DFT results

- monoclinic ZrO2, (Ta_Zr–Cl_O) defect complex, charge 0, spin 1, on the O site with 3 Zr at a mean 2.09 Å, about C1 symmetry, nucleus: Zr with 7 O at 2.05 to 2.28 Å, 3.19 Å from the atom with the most spin: DD-PBE0 on HSE06 geometries (remark: hardly checked against measurements for such a metal; the isotropic part is numerically unsure by about 3 MHz; the isotropic part lacks core polarization) a_iso(⁹¹Zr) 3.98 MHz